First-principles data

La3Pd2Cu4 (No. 12) | r²SCAN | absorption cross section per unit volume of a small sphere in water from 400 to 700 nm 20 μm²/μm³ | absorption cross section per unit volume of a small sphere in water from 700 to 1350 nm 5.9 μm²/μm³
Ce3B2N4 (Immm) | r²SCAN | absorption cross section per unit volume of a small sphere in water from 400 to 700 nm 17 μm²/μm³ | absorption cross section per unit volume of a small sphere in water from 700 to 1350 nm 9.7 μm²/μm³
Cs3Au2I7 (No. 139) | r²SCAN+rVV10 | absorption cross section per unit volume of a small sphere in water from 400 to 700 nm 20 μm²/μm³ | absorption cross section per unit volume of a small sphere in water from 700 to 1350 nm 18 μm²/μm³
CaNiCu (No. 8) | r²SCAN | absorption cross section per unit volume of a small sphere in water from 400 to 700 nm 19 μm²/μm³ | absorption cross section per unit volume of a small sphere in water from 700 to 1350 nm 6.2 μm²/μm³
MnPt6In (No. 225) | r²SCAN | absorption cross section per unit volume of a small sphere in water from 400 to 700 nm 12 μm²/μm³ | absorption cross section per unit volume of a small sphere in water from 700 to 1350 nm 4.2 μm²/μm³
Pd6Sn2S (No. 189) | r²SCAN | absorption cross section per unit volume of a small sphere in water from 400 to 700 nm 20 μm²/μm³ | absorption cross section per unit volume of a small sphere in water from 700 to 1350 nm 4.7 μm²/μm³
SrPtSb (No. 194) | r²SCAN+rVV10 | absorption cross section per unit volume of a small sphere in water from 400 to 700 nm 25 μm²/μm³ | absorption cross section per unit volume of a small sphere in water from 700 to 1350 nm 6.5 μm²/μm³
Y3Au7Sn3 (No. 176) | r²SCAN | absorption cross section per unit volume of a small sphere in water from 400 to 700 nm 15 μm²/μm³ | absorption cross section per unit volume of a small sphere in water from 700 to 1350 nm 5.1 μm²/μm³
MgZrMo (No. 129) | r²SCAN | absorption cross section per unit volume of a small sphere in water from 400 to 700 nm 12 μm²/μm³ | absorption cross section per unit volume of a small sphere in water from 700 to 1350 nm 4.5 μm²/μm³
AgGa4Al7 (No. 164) | r²SCAN | absorption cross section per unit volume of a small sphere in water from 400 to 700 nm 2.7 μm²/μm³ | absorption cross section per unit volume of a small sphere in water from 700 to 1350 nm 0.69 μm²/μm³
YNi4Zn2 (I4/mmm) | r²SCAN | absorption cross section per unit volume of a small sphere in water from 400 to 700 nm 17 μm²/μm³ | absorption cross section per unit volume of a small sphere in water from 700 to 1350 nm 4.2 μm²/μm³
Zr6ZnGa (No. 200) | r²SCAN | absorption cross section per unit volume of a small sphere in water from 400 to 700 nm 14 μm²/μm³ | absorption cross section per unit volume of a small sphere in water from 700 to 1350 nm 3.5 μm²/μm³
Mg3Ag3Zn2Ga (No. 189) | r²SCAN | absorption cross section per unit volume of a small sphere in water from 400 to 700 nm 10 μm²/μm³ | absorption cross section per unit volume of a small sphere in water from 700 to 1350 nm 3.5 μm²/μm³
Sc4ZnGa (P21/m) | r²SCAN | absorption cross section per unit volume of a small sphere in water from 400 to 700 nm 18 μm²/μm³ | absorption cross section per unit volume of a small sphere in water from 700 to 1350 nm 5.2 μm²/μm³
Y6PdAg5 (No. 65) | r²SCAN | absorption cross section per unit volume of a small sphere in water from 400 to 700 nm 35 μm²/μm³ | absorption cross section per unit volume of a small sphere in water from 700 to 1350 nm 7.2 μm²/μm³
Ni5GaB (No. 123) | r²SCAN | absorption cross section per unit volume of a small sphere in water from 400 to 700 nm 15 μm²/μm³ | absorption cross section per unit volume of a small sphere in water from 700 to 1350 nm 4.3 μm²/μm³
Fe2Co4AlSi (No. 166) | r²SCAN | absorption cross section per unit volume of a small sphere in water from 400 to 700 nm 12 μm²/μm³ | absorption cross section per unit volume of a small sphere in water from 700 to 1350 nm 7.8 μm²/μm³
CaFeP (No. 129) | r²SCAN+rVV10 | absorption cross section per unit volume of a small sphere in water from 400 to 700 nm 17 μm²/μm³ | absorption cross section per unit volume of a small sphere in water from 700 to 1350 nm 4.0 μm²/μm³
CaLaPt4In2 (No. 187) | r²SCAN | absorption cross section per unit volume of a small sphere in water from 400 to 700 nm 23 μm²/μm³ | absorption cross section per unit volume of a small sphere in water from 700 to 1350 nm 5.2 μm²/μm³
LaRhAg (No. 63) | r²SCAN | absorption cross section per unit volume of a small sphere in water from 400 to 700 nm 15 μm²/μm³ | absorption cross section per unit volume of a small sphere in water from 700 to 1350 nm 5.3 μm²/μm³
MgCuSn2As4 (No. 82) | r²SCAN+rVV10 | absorption cross section per unit volume of a small sphere in water from 400 to 700 nm 11 μm²/μm³ | absorption cross section per unit volume of a small sphere in water from 700 to 1350 nm 8.5 μm²/μm³
CoSnS (No. 31) | r²SCAN | absorption cross section per unit volume of a small sphere in water from 400 to 700 nm 12 μm²/μm³ | absorption cross section per unit volume of a small sphere in water from 700 to 1350 nm 3.8 μm²/μm³
BaIn2Ga (No. 38) | r²SCAN | absorption cross section per unit volume of a small sphere in water from 400 to 700 nm 13 μm²/μm³ | absorption cross section per unit volume of a small sphere in water from 700 to 1350 nm 4.6 μm²/μm³
GeS (No. 51) | r²SCAN+rVV10 | absorption cross section per unit volume of a small sphere in water from 400 to 700 nm 6.4 μm²/μm³ | absorption cross section per unit volume of a small sphere in water from 700 to 1350 nm 4.3 μm²/μm³
Mg4PtAu2 (R-3m) | r²SCAN | absorption cross section per unit volume of a small sphere in water from 400 to 700 nm 16 μm²/μm³ | absorption cross section per unit volume of a small sphere in water from 700 to 1350 nm 4.0 μm²/μm³
Pa2PI2 (No. 164) | r²SCAN+rVV10 | absorption cross section per unit volume of a small sphere in water from 400 to 700 nm 12 μm²/μm³ | absorption cross section per unit volume of a small sphere in water from 700 to 1350 nm 9.8 μm²/μm³
TiV3 (Fm-3m) | r²SCAN | absorption cross section per unit volume of a small sphere in water from 400 to 700 nm 12 μm²/μm³ | absorption cross section per unit volume of a small sphere in water from 700 to 1350 nm 5.3 μm²/μm³
NaSn2As2 (No. 166) | r²SCAN+rVV10 | absorption cross section per unit volume of a small sphere in water from 400 to 700 nm 8.2 μm²/μm³ | absorption cross section per unit volume of a small sphere in water from 700 to 1350 nm 4.4 μm²/μm³
V2Al3 (No. 83) | r²SCAN | absorption cross section per unit volume of a small sphere in water from 400 to 700 nm 16 μm²/μm³ | absorption cross section per unit volume of a small sphere in water from 700 to 1350 nm 5.6 μm²/μm³
1T''-NbTe2 | r²SCAN+rVV10 | absorption cross section per unit volume of a small sphere in water from 400 to 700 nm 13 μm²/μm³ | absorption cross section per unit volume of a small sphere in water from 700 to 1350 nm 6.2 μm²/μm³
La2Mg3Zn3Ge3 (No. 189) | r²SCAN | absorption cross section per unit volume of a small sphere in water from 400 to 700 nm 9.7 μm²/μm³ | absorption cross section per unit volume of a small sphere in water from 700 to 1350 nm 2.3 μm²/μm³
TiVFeRu (P4mm) | r²SCAN | absorption cross section per unit volume of a small sphere in water from 400 to 700 nm 7.9 μm²/μm³ | absorption cross section per unit volume of a small sphere in water from 700 to 1350 nm 3.8 μm²/μm³